DFT results

| compound | system | method | remark | mean length of the stretching bonds [Å] |
|---|---|---|---|---|
| α-cristobalite SiO2(101) with 4.9 single silanols per nm² | band of the O-H stretch of OH bonded to Ga (one mode per cell) at the reacting site after the step Ga-O-H* + HfCl4 → Ga-O-HfCl3* + HCl (earlier: GaMe3 binds at O-H and loses Me as CH4, then H2O replaces the grafted group's Me with OH, releasing CH4 (twice)), 1.6 nm² cell | PBEsol | another conformer than in r2SCAN+rVV10; the product may have lower forms | 0.970 |